First-principles data

Task: estimate the rSCAN result for Fe₂Co₂Ni (space group #107).
Answer: net moment 1.8 μB per atom

Task: estimate the PBE+D3(BJ) result for Al₂B₂N₃Sb (space group #160).
Answer: density 4.497 g/cm³, mean distance to the nearest neighbour 1.790 Å, lattice constant a 2.832 Å, lattice constant c 38.18 Å and mean distance from the Sb site to its first shell of neighbours 2.395 Å

Task: estimate the PBE+D2 result for YInN₂ (space group #123).
Answer: volume 14 Å³ per atom

Task: estimate the PET-MAD-S 1.6 (machine-learned potential) result for SiC (silicon carbide) (space group #6).
Answer: energy of formation 0.7 eV per atom
Measurements on SiC (phase not stated) find a formation enthalpy of -66.2 kJ/mol (298 K).

Q: What does PBE+D3(BJ) give for ReSTe (space group #187) (at 6 gigapascals)?
A: The density of states within about 0.2 eV of the Fermi level is 0.814 states/eV per atom.

Q: What does DFT (PBE) give for Al₂O₃ (aluminum oxide) (space group #160) (-1% (0001) biaxial strain)?
A: The hole mass (harmonic mean over directions) is 0.782 m_e, the energy relative to the unstrained cell is 3.290 meV/atom and the mean in-plane stress, positive in tension is -5.659 GPa.

Q: What does PBE+D3(BJ) give for HfSeTe (space group P3m1) (+2% uniaxial strain along [11-20])?
A: The lattice constant a is 3.792 Å, the lattice constant c is 19.08 Å, the density is 7.982 g/cm³, the mean distance to the nearest neighbour is 2.753 Å, the shortest distance from Hf to its first shell of neighbours is 2.656 Å and the longest distance from Hf to its first shell of neighbours is 2.887 Å.

Q: What does PET-OMat-S (machine-learned potential) give for Hf₃Si₃N₈ (space group #146)?
A: The volume is 12 Å³ per atom.